{"formula": "U4Co4GaAl", "sg": "P4/m", "xc": "the RPA on the volume (on r²SCAN's orbitals)", "V0 (RPA) [Å³ per atom]": 17.18}
{"formula": "triclinic Ga3AgY4", "sg": "P-1, no. 2", "xc": "r2SCAN meta-GGA", "atomic volume [Å³ per atom]": 24.2}
{"formula": "orthorhombic GaCoGeO5", "sg": "Pnma, no. 62", "xc": "r²SCAN+U", "magnetization M [μB per atom]": 0.00}
{"formula": "Ni2NbO5", "sg": "P2", "xc": "r²SCAN+U", "atomic volume [Å³ per atom]": 10.8}
{"formula": "orthorhombic BPF6", "sg": "Pmmn, no. 59", "xc": "r²SCAN+rVV10", "heat of formation [eV per atom]": -2.68}
{"formula": "monoclinic FeMnY2O6", "sg": "P21/c, no. 14", "xc": "r2SCAN meta-GGA", "energy of the lowest non-altermagnetic order relative to the lowest altermagnetic order [meV per magnetic atom]": -6.6}
{"formula": "tetragonal VTaO5", "sg": "P4/n, no. 85", "xc": "HSE06 hybrid DFT", "calculated E_gap [eV]": 3.32}
{"formula": "rhombohedral Fe8Nb3Sc", "sg": "R3m, no. 160", "xc": "PBEsol+DMFT at 600 K with a fixed double counting, paramagnetic", "calculated paramagnetic-phase band gap from dynamical mean-field theory [eV]": 0.0, "effective mass enhancement from dynamical mean-field theory": 2.16, "electronic specific heat coefficient γ per formula unit from dynamical mean-field theory [mJ/(mol K²)]": 122.6, "highest DMFT-calculated instantaneous local moment along the quantization axis [μ_B]": 2.04, "largest screened local moment along one axis from paramagnetic DMFT [μ_B]": 0.93}
{"formula": "triclinic Ni3SrB3", "sg": "P-1, no. 2", "xc": "r2SCAN meta-GGA", "heat of formation [eV per atom]": -0.33}
{"formula": "orthorhombic Au3Os7Ta20", "sg": "Amm2, no. 38", "xc": "r2SCAN meta-GGA", "rigidity modulus [GPa]": 111, "Young's modulus [GPa]": 291}
{"formula": "orthorhombic HfAg2GeO5", "sg": "Pnma, no. 62", "xc": "r2SCAN meta-GGA", "density ρ [g/cm3]": 7.62, "decomposition energy (negative if stable) [meV atom⁻¹]": 37, "cohesive energy Ec [eV per atom]": 5.25}
{"formula": "CdBr2Cl3", "sg": "P-1", "case": "(100) surface", "xc": "r²SCAN+rVV10", "remark": "may be polar", "surface energy per unit area [J/m^2]": 0.26}